[PBE] CdInGaO₄ (cadmium indium gallium oxide) in Imma, no. 74: energy of formation = -1.53 eV/atom
[PBEsol] Na₃Zr₃In₂C₂ (sodium zirconium indium carbide) in P4̄m2, no. 115: energy of formation = 0.12 eV/atom
[vdW-DF-cx] AuGaSeTe in R3m, no. 160 (remark: doubtful: it includes the strain energy of another functional's geometry): energy of formation = -0.12 eV/atom
[r2SCAN] ordered AlSb₀.₇₅P₀.₂₅ in P4̄3m, no. 215: energy of formation = -0.33 eV/atom
[PBE+U] K₃CoO₃ (potassium cobalt oxide) in C2/m, no. 12: energy of formation = -1.55 eV/atom
[PBE] Al2Ga2PAs3 in R3m: energy of formation = -0.46 eV/atom
[SevenNet-l3i5 (machine-learned potential)] ordered Sn₀.₂₅Ge₀.₇₅O₂ in C2/m, no. 12: energy of formation = -1.58 eV/atom
[PBEsol] Ta3Hf2N5 in Amm2: energy of formation = -1.42 eV/atom
[MACE-MPA-0 (machine-learned potential)] Ti₄S₃Se₄Te in P3m1, no. 156 (remark: doubtful: it includes the strain energy of another functional's geometry): energy of formation = -1.02 eV/atom
[PBEsol] Au₂ZnSnSe₄ (gold zinc tin selenide) in Ama2, no. 40: energy of formation = -0.17 eV/atom
[LDA] KMgLaTeO6 in F-43m (remark: doubtful: it includes the strain energy of another functional's geometry): energy of formation = -2.52 eV/atom
[PBE] LaCoNi2B in Imma: energy of formation = -0.37 eV/atom
[PBE+D3(BJ)] ordered AlTe₀.₅Se₀.₅ in R3m, no. 160: energy of formation = -0.44 eV/atom
[MACE-MPA-0 (machine-learned potential)] TaWMo2Se8 in P3m1 (remark: doubtful: it includes the strain energy of another functional's geometry): energy of formation = -0.67 eV/atom
[WC] Nb₂CAs MAX phase (remark: doubtful: it includes the strain energy of another functional's geometry): energy of formation = -0.75 eV/atom
[r2SCAN+D3(BJ)-ATM] Li2InGaO4 in C2/m: energy of formation = -2.07 eV/atom